At the PBEsol + non-self-consistent spin-orbit coupling on rescaled r2SCAN geometries level, an isolated 0.73 nm thick (111) slab of cubic W (tungsten) (Im-3m) (8 atomic layers, 300 K, current along [1-21]) (remark: not checked against measurements; functionals differ widely on its moments) shows a ballistic conductance per unit width for a Fermi level shift of -0.2 eV of 4.01 G₀/nm, a ballistic conductance per unit width for a Fermi level shift of -0.1 eV of 4.11 G₀/nm, a ballistic conductance per unit width for a Fermi level shift of +0.1 eV of 5.49 G₀/nm and a ballistic conductance per unit width for a Fermi level shift of +0.2 eV of 4.17 G₀/nm.
According to PBEsol on rescaled r2SCAN geometries, an isolated 2.32 nm thick (110) slab of cubic Ir (iridium) (Fm-3m) (17 atomic layers, 300 K, current along [001]) (remark: not checked against measurements) has a width-normalised Sharvin conductance GSh/W of 38.6 G₀/nm, a G_ballistic/A of 1.30 ×10¹⁵ S/m², a conductance per unit cross section relative to bulk in the ballistic limit of 0.631 and a CRTA conductivity divided by the bulk value at identical τ of 0.369.